{"compound": "vapor-phase conversion of ScBr3 and AlH3 into ScHBr2 and AlH2Br by exchange of ligands", "method": "ωB97X-D3(BJ)", "r_Sc–H (new bond in product 1) [angstrom]": 1.78, "Mayer bond order of the new Sc-H bond in the first product": 0.97, "Hirshfeld charge of Sc in the first product [e]": 0.65, "r_Al–Br (new bond in product 2) [angstrom]": 2.25, "second-product Mayer bond order for the newly created Al–Br bond": 1.18, "Hirshfeld (stockholder) charge on the second product's Al atom [e]": 0.49}
{"compound": "vapor-phase conversion of ScBr3 and AlH(CH3)2 into ScHBr2 and Al(CH3)2Br by exchange of ligands", "method": "ωB97X-D3(BJ)", "r_Sc–H (new bond in product 1) [angstrom]": 1.78, "Mayer bond order of the new Sc-H bond in the first product": 0.97, "Hirshfeld charge of Sc in the first product [e]": 0.65, "r_Al–Br (new bond in product 2) [angstrom]": 2.27, "second-product Mayer bond order for the newly created Al–Br bond": 1.12, "Hirshfeld (stockholder) charge on the second product's Al atom [e]": 0.55}
{"compound": "gaseous ScHCl2", "system": "name: dichlorohydridoscandium", "method": "ωB97X-D3(BJ)", "Sc–H separation [angstrom]": 1.792, "central atom–ligand distance d(Sc–Cl) [angstrom]": 2.278, "θ(Cl–Sc–Cl) [degrees]": 126, "angle between the Sc–Cl and Sc–H bonds [degrees]": 117}
{"compound": "vapor-phase conversion of ScCl3 and SiH2Cl2 into ScHCl2 and SiHCl3 by exchange of ligands", "method": "ωB97X-D3(BJ)", "r_Sc–H (new bond in product 1) [angstrom]": 1.79, "Mayer bond order of the new Sc-H bond in the first product": 0.96, "Hirshfeld charge of Sc in the first product [e]": 0.71, "r_Si–Cl (new bond in product 2) [angstrom]": 2.03, "second-product Mayer bond order for the newly created Si–Cl bond": 1.22, "Hirshfeld (stockholder) charge on the second product's Si atom [e]": 0.35}